DFT results

Compound & Symmetry & Functional & Electron occupation of the 5d subshell per platinum atom & Occupied Pt 5d band center relative to the Fermi level [eV] & Electron occupation of the 5d subshell per gold atom & Occupied Au 5d band center relative to the Fermi level [eV] & Electron occupation of the 3p subshell per silicon atom & Occupied Si 3p band center relative to the Fermi level [eV] \\
\hline
Sr$_{2}$Pt$_{3}$AuSi$_{4}$ & P$\bar{4}$m2 & r2SCAN & 9.0 & -4.09 & 9.6 & -5.59 & 3.0 & -3.65 \\